Computed values

Compound, Space group, Theory, Remark, Result
NbWAl, Imma, DFT-r2SCAN, -, density of states within about 0.4 eV of the Fermi level 0.608 states/eV per atom; highest zone-centre vibration of the computed cell 524.8 cm⁻¹
CoPt3Si8, Pm-3m, r2SCAN-L, -, density of states within about 0.4 eV of the Fermi level 0.203 states/eV per atom; energy of mixing from CoSi2 and PtSi2 in the Fm-3m structure -11.77 meV/atom
PdAg5, P2/m, MS2, -, density of states within about 0.4 eV of the Fermi level 0.273 states/eV per atom
Au2In5Sn3, P1, DFT-HSE06, doubtful, density of states within about 0.4 eV of the Fermi level 0.352 states/eV per atom; energy of mixing from AuSn4 and AuIn4 in the Ccce structure -13.47 meV/atom